DFT results

Crystal, Space group, System, Functional, Remark, Result
RbMgAs, "P4/nmm, No. 129", -, HSE06, -, theoretical lowest direct bandgap 1.868 eV
Hg3Zn2Se2Te3, "Imm2, No. 44", -, SevenNet-0 (machine-learned potential), -, VRH shear modulus G 11.43 GPa; Young's modulus (Voigt–Reuss–Hill average) 31.35 GPa; Poisson's ratio from the Hill-averaged bulk and shear moduli 0.371; vL (polycrystal) 2.862 km s⁻¹; vt (polycrystal) 1.297 km s⁻¹; θD from elastic constants 138.4 K
Ca2Ag3La, "P4/mmm, No. 123", in the Ca2Mg3La lattice, r²SCAN, -, "average DOS within approximately ±0.2 eV of the Fermi level 0.751 states/eV per atom; ħω_p (directional average) 4.114 eV; ħω_p,ab 4.109 eV; Drude plasma energy ħω_p along the c axis 4.122 eV; directionally averaged resistivity–mean free path product 16.73 10⁻¹⁶ Ω m²; basal-plane ρλ 16.54 10⁻¹⁶ Ω m²"
La4Se3SCl4, "Pm, No. 6", -, HSE06, -, theoretical band-gap energy 2.2 eV
MoFe2InN, "P4/mmm, No. 123", -, PBEsol, -, bulk modulus B0 221 GPa
CuPdIn, "C2/m, No. 12", in the PtPdIn lattice, r²SCAN, -, mean nearest-neighbour distance 2.761 Å; average distance from the Cu site to its 12 nearest neighbors 2.860 Å
Na2HgSiSe4, "I-42m, No. 121", -, HISS, -, theoretical band-gap energy 2.7 eV
ScAgO, "P4/nmm, No. 129", -, HSE06, -, V/N 16 Å3/atom
alpha-gallium(III) oxide, -, "+3% equibiaxial strain in (10-10), other strain components zero", r²SCAN, -, strain energy per atom 26.28 meV atom⁻¹; average in-plane stress (tensile positive) 13.75 GPa
Mo2RuNi, I4/mmm, -, revTPSS, -, V/N 14 Å3/atom
Cs2MgGeTe4, "I-42m, No. 121", -, PBEsol, -, heat of formation -0.7 eV atom⁻¹
TaRuNi4, "F-43m, No. 216", -, HISS, -, theoretical band-gap energy 0.0 eV
CoCr2SnO6, "R3, No. 146", -, r²SCAN, -, density 6.016 g/cm³; mean nearest-neighbour distance 1.984 Å; a 5.130 Å; lattice constant c 13.72 Å; average distance from the Co site to its 6 nearest neighbors 2.114 Å
SrCaBi2O6, R3, "-2.25% biaxial strain in the (10-10) plane, other dimensions held", revPBE0, -, theoretical band-gap energy 4.2 eV
Al2NP, P3m1, at 1.5 GPa, r²SCAN, -, volumetric change -1.189 %
Rb2MgZnSTe2, "Cm, No. 8", -, PBEsol, -, lowest Γ-point phonon frequency excluding acoustic modes (imaginary reported as negative) 49.03 1/cm; mean clamped-ion dielectric constant 5.125; directionally averaged long-wavelength refractive index 2.264
Hf2N2Se, "P-3m1, No. 164", -, HSE06, -, theoretical lowest direct bandgap 2.816 eV
Al4PSb3, I-42m, -, MACE-MPA-0 (machine-learned potential), without LO-TO splitting, top zone-centre optical mode 359 1/cm
InAlS3, "R32, No. 155", -, TASK, -, reciprocal of the direction-averaged inverse hole effective mass 0.715 m₀
GaInAsN, P3m1, -, PET-OMat-S (machine-learned potential), -, lowest Γ-point phonon frequency excluding acoustic modes (imaginary reported as negative) 15.30 1/cm
Li10N3Br, "P-6m2, No. 187", "biaxial ε∥ = -1%, (0001) plane", DSH, -, theoretical lowest direct bandgap 3.600 eV
In2GaAlSb3As, "P1, No. 1", "biaxial ε∥ = -1%, (001) plane", PBEsol0, -, theoretical lowest direct bandgap 1.619 eV; strain energy per atom 1.619 meV atom⁻¹; average in-plane stress (tensile positive) -0.898 GPa
FeSc3N, "Pm-3m, No. 221", -, r²SCAN, -, lowest Γ-point phonon frequency excluding acoustic modes (imaginary reported as negative) 129.6 1/cm
IrPdCuGa, "F-43m, No. 216", -, MS0, -, theoretical band-gap energy 0.0 eV
BaLa, "P-6m2, No. 187", -, PET-OMat-S (machine-learned potential), -, heat of formation 0.2 eV atom⁻¹
BaBi2O4, "R-3m, No. 166", -, SevenNet-0+D3(BJ) (machine-learned potential), -, V/N 21 Å3/atom
Pb4S2SeTe, Cm, -, optB88-vdW, doubtful: it relaxed to a cell whose proportions differ from the given one's by over 8%, electron effective mass m* 0.45 m₀
Cu3TaS2Te2, Cmm2, -1.5% uniaxial strain along [010], PBEsol, -, ε(0) 9
ordered MgSe0.75Te0.25, "Cm, No. 8", -, HSE06, -, theoretical band-gap energy 2.9 eV
Co4PtNi, "P6/mmm, No. 191", at a pressure of 6 GPa, LDA, -, net spin moment 1.3 μ_B/atom
delta-Ni2Al3, -, -, r²SCAN, -, V/N 14 Å3/atom
Ni3In, Pm-3m, "+2.4% uniaxial strain along [001], other dimensions held", WC, -, average DOS within approximately ±0.2 eV of the Fermi level 1.046 states/eV per atom; ⟨vF⟩ 2.269 10⁵ m/s; spin polarisation near the Fermi level -49.20 %; maximum local spin moment 0.264 Bohr magnetons